Calculated properties

TiRh₃/AlN(0001̄) interface | r2SCAN | interface energy 1.77 J/m²
ZrZn on α-Ga2O3(0001) | r2SCAN | interface energy -3.04 J/m²
Ta₂Si/diamond(111) interface | r2SCAN | interface energy 2.87 J/m²
Ca₅Au₃/Ge(111) interface | r2SCAN | interface energy -0.03 J/m²